Calculated properties

- bare (0001) face of beta-Si<sub>3</sub>N<sub>4</sub>, Cl atom (in Cl4Si2; bonded to Si, and to Si of the surface; Cl-Si 2.22 Å, Cl-surface Si 2.33 Å) of reacted Si2Cl6 (split into Cl4Si2 (on N and Si) and 2 × Cl (on Si)), at a coverage of 0.67/nm²: r2SCAN ΔSCF on r2SCAN+rVV10 geometries (remark: not checked against measurements; the surface is metastable, as it has a lower form; other products may be lower) Cl 2p3/2 core-electron binding energy shift (ΔCEBE) relative to Cl bound to Si in an isolated Si<sub>2</sub>Cl<sub>6</sub> molecule -0.40 eV, initial-state contribution to the Cl 2p3/2 core-level shift relative to Cl bonded to Si in gas-phase Si<sub>2</sub>Cl<sub>6</sub> 1.17 eV, final-state component ΔE<sub>final</sub> of the Cl 2p3/2 shift from Cl bonded to Si in Si<sub>2</sub>Cl<sub>6</sub> gas -1.57 eV
- heavily tantalum-doped β-Ga<sub>2</sub>O<sub>3</sub> (C2/m) with dopants occupying 4.17% of the gallium sites (1.6×10²¹ atoms/cm³), ordered array of neutral impurities, 6 nearest-neighbor O, pure host's r2SCAN lattice, local symmetry C<sub>s</sub>, spin-orbit coupling neglected: HSE06 on r2SCAN geometries (remark: not checked against measurements) band centre of the minority-spin Ta d states in the conduction band above the VBM 6.50 eV, lower edge of the minority-spin Ta d resonance in the conduction band relative to the valence band maximum 6.25 eV, top of the minority-spin Ta d level in the conduction band above the valence band edge 6.83 eV, occupancy f of the Ta-d level in the CB (minority spin) 0.0 %, share on Ta of the minority-spin Ta d level in the conduction band 60 %
- amorphous oxide with a metal composition of In:Ga:Zn = 4:1:1, O atom (bonded to 3 In; 1.81 Å from the defect) at interstitial H (charge -1; as a hydroxyl; nearest metals In at 2.6 Å, In at 2.7 Å, In at 2.7 Å, In at 3.0 Å and In at 3.1 Å): LAK on r2SCAN geometries (remark: such values missed their lab check; a learned potential made the glass; it may ionize in a larger cell; metals trap two of the electrons, and in HSE06 such forms are almost never as stable as charge +1) ¹⁷O quadrupolar coupling constant C_Q 3.33 MHz
- amorphous oxide of Ga and Zn in the atomic ratio 1:1, O atom (bonded to 1 Ga and 2 Zn; 2.67 Å from the defect) at an O vacancy holding one H (charge -1; as H on metal; the missing O was bonded to 1 Ga and 2 Zn; nearest metals Zn at 1.5 Å, Zn at 2.1 Å, Ga at 2.7 Å, Ga at 2.9 Å and Ga at 3.4 Å): r2SCAN meta-GGA (remark: not checked against measurements; a learned potential made the glass; metals trap two of the electrons; without the cell's charged background, about 0.2 eV higher per unit of positive charge; with the core hole its sign may differ) initial-state O 1s binding energy relative to the average for oxygen in the defect-free film -0.55 eV, initial-state contribution to the O 1s binding energy shift, referenced to the same atom with no defect present -0.09 eV
- pristine monoclinic HfO<sub>2</sub>(001), surface Hf atom (bonded to 5 O, and to C of the adsorbate; 0.7 Å below the adsorbate-free surface's top heavy atom) beside intact adsorbed InMe3, at a coverage of 0.95/nm²: r2SCAN+rVV10 (remark: the surface is metastable, as it has a lower form) d<sub>min</sub>(Hf–O) 2.01 Å, distance from Hf to its farthest bonded O neighbor 2.58 Å, bond length between surface Hf and adsorbate C 2.38 Å
- amorphous In-Zn oxide (In:Zn = 1:5), O atom (bonded to 1 In and 3 Zn; 3.82 Å from the defect) at an O vacancy (charge +2; the missing O was bonded to 4 Zn; nearest metals Zn at 1.9 Å, Zn at 2.0 Å, Zn at 2.1 Å, Zn at 2.9 Å and Zn at 3.3 Å): LAK on r2SCAN geometries (remark: such values missed their lab check; a learned potential made the glass) ¹⁷O quadrupolar coupling constant C_Q 2.60 MHz
- α-cristobalite SiO2(101) with 4.9 single silanols per nm², band of the C-C stretch of CH3 bonded to C (mixed with the skeletal bend at C bonded to three C and Hf; one mode per cell) at the reacting site after the step O-H* + Hf(MeCp)2Me(OMe) → O-Hf(MeCp)2(OMe)* + CH4, 1.6 nm² cell: r2SCAN+rVV10 (remark: not checked against measurements; the product may have lower forms) absolute IR intensity A per cell (E-field perpendicular to the surface) 0.0 km/mol
- Sc-doped polar orthorhombic HfO<sub>2</sub> (Pca2₁) with Sc on 6.25% of cation sites and charge-compensating vacancies on 1.56% of O sites, (001) film under +2% biaxial strain, one quasirandom Hf<sub>30</sub>Sc<sub>2</sub>O<sub>63</sub> supercell, lowest of the unconstrained polarization-reversal paths found, 32 f.u. reversed: r2SCAN+rVV10 (remark: not checked against measurements; the path passes a structure below both polar states) energy barrier for polarization reversal 15.3 meV per formula unit
- GaN(10-10) whose top Ga and N atoms carry one OH and one H respectively, after Br has displaced 4.1 OH per nm², removal of one surface atom as GaBr3(g), 0.99 nm² surface cell: HSE06//r2SCAN+rVV10 (remark: not checked against measurements; an upper bound) lowest-energy removal cost among the sites examined, any ligands taken off the surface 5.49 eV
- substitutional Ga on the Zr site in amorphous Ru<sub>50</sub>Zr<sub>50</sub>, averaged over the different sites: r2SCAN meta-GGA (remark: this method missed its lab check; a learned potential made the glass; only 1 site gave a value; sites were chosen for an easy hop of the host's atom) relative activation energy for vacancy hopping vs Zr (barrier difference less binding) -0.12 eV
- monoclinic (P21/c) HfO2 with Sr on 3.12% of the cation sites and Mo on 3.12% of the cation sites, stress-free, one quasi-random Hf30SrMoO64 cell: r2SCAN+rVV10 crystal density 9.900 g/cc, effective frequency of the polar phonons 336 cm⁻¹
- Al in Fm-3m, Cu-S pair (Cu on Al's site and S off-centre on a vacant Al site), 108-site supercell, 4.10 Å apart, on lattice sites 4.88 Å apart, sharing 2 host neighbours, S beside 3 Al: RPBE on rescaled r2SCAN geometries (remark: the same calculation in r2SCAN missed its lab check on indium's pairs in Cu and Ag; may include binding to the vacancy beside S; may not be converged with the k-mesh) binding energy E<sub>b</sub> (positive values indicate an attractive interaction) 0.011 eV